- wurtzite GaN alloyed with Li and Nb at 4.17% and 4.17% of the cation sites, respectively, stress-free, one quasi-random Ga44Li2Nb2N48 cell: r2SCAN+rVV10 Ga effective coordination number 3.9, mean bond distance of Ga to its bonded neighbours 1.943 Å, Li effective coordination number 3.9, mean bond distance of Li to its bonded neighbours 2.036 Å, Nb effective coordination number 4.0, mean bond distance of Nb to its bonded neighbours 1.948 Å
- In-substituted Ga0.75Sc0.25N in the zinc blende structure, with an In cation site fraction of 4.17%, stress-free, one quasi-random Ga34Sc12In2N48 cell: r2SCAN+rVV10 Ga effective coordination number 4.0, mean bond distance of Ga to its bonded neighbours 1.960 Å, Sc effective coordination number 4.0, mean bond distance of Sc to its bonded neighbours 2.071 Å, In effective coordination number 4.0, mean bond distance of In to its bonded neighbours 2.127 Å
- wurtzite GaN alloyed with B at 16.7% of the cation sites, (0001) film at 0% biaxial strain, one quasi-random Ga40B8N48 cell: r2SCAN+rVV10 Ga effective coordination number 4.0, mean bond distance of Ga to its bonded neighbours 1.934 Å, B effective coordination number 3.8, mean bond distance of B to its bonded neighbours 1.624 Å, N effective coordination number 3.4, mean bond distance of N to its bonded neighbours 1.828 Å
- wurtzite GaN alloyed with Y at 8.33% of the cation sites, (0001) film at 0% biaxial strain, one quasi-random Ga44Y4N48 cell: r2SCAN+rVV10 Ga effective coordination number 4.0, mean bond distance of Ga to its bonded neighbours 1.952 Å, Y effective coordination number 4.0, mean bond distance of Y to its bonded neighbours 2.200 Å, N effective coordination number 3.9, mean bond distance of N to its bonded neighbours 1.961 Å
- rock salt Ga0.75Sc0.25N with compensating vacancies on 2.08% of the cation sites and compensating vacancies on 2.08% of the N sites, stress-free, one quasi-random Ga35Sc12N47 cell: r2SCAN+rVV10 Ga effective coordination number 5.6, mean bond distance of Ga to its bonded neighbours 2.107 Å, Sc effective coordination number 5.9, mean bond distance of Sc to its bonded neighbours 2.198 Å, N effective coordination number 5.7, mean bond distance of N to its bonded neighbours 2.128 Å
- rock salt GaN with Lu on 8.33% of the cation sites, stress-free, one quasi-random Ga44Lu4N48 cell: r2SCAN+rVV10 Ga effective coordination number 5.9, mean bond distance of Ga to its bonded neighbours 2.115 Å, Lu effective coordination number 6.0, mean bond distance of Lu to its bonded neighbours 2.253 Å, N effective coordination number 5.9, mean bond distance of N to its bonded neighbours 2.124 Å
- wurtzite GaN alloyed with Zn and Zr at 4.17% and 4.17% of the cation sites, respectively, stress-free, one quasi-random Ga44Zn2Zr2N48 cell: r2SCAN+rVV10 Ga effective coordination number 4.0, mean bond distance of Ga to its bonded neighbours 1.946 Å, Zn effective coordination number 4.0, mean bond distance of Zn to its bonded neighbours 2.025 Å, Zr effective coordination number 4.0, mean bond distance of Zr to its bonded neighbours 2.056 Å
- wurtzite GaN alloyed with Zn and Zr at 16.7% and 16.7% of the cation sites, respectively, (0001) film at +2% biaxial strain, one quasi-random Ga32Zn8Zr8N48 cell: r2SCAN+rVV10 Ga effective coordination number 3.9, mean bond distance of Ga to its bonded neighbours 1.968 Å, Zn effective coordination number 3.9, mean bond distance of Zn to its bonded neighbours 2.054 Å, Zr effective coordination number 4.0, mean bond distance of Zr to its bonded neighbours 2.082 Å